Computed values

C4H9NO4Se (Pc) was studied in HSE06+D3, where its mean bond length between the Se site and its 2 nearest neighbours equals 1.932 Å.

Within PBEsol, As2 Cs1 Se7 V1 (C2) is found to have a mean bond length between the Se site and its 2 nearest neighbours of 2.451 Å.

Within PBEsol, Fe1 Ru1 Se6 Sr2 (C2/m) (remark: not the ground state) is found to have a mean bond length between the Se site and its 2 nearest neighbours of 2.509 Å.

As4Se5 (P21/m) was studied in HSE06+D3, where its mean bond length between the Se site and its 2 nearest neighbours equals 2.385 Å.

Within HSE06+D3, C6H4Se4 (P21/c) is found to have a mean bond length between the Se site and its 2 nearest neighbours of 1.886 Å.

C12H10Se2 (P21/c) was studied in HSE06+D3, where its mean bond length between the Se site and its 2 nearest neighbours equals 1.916 Å.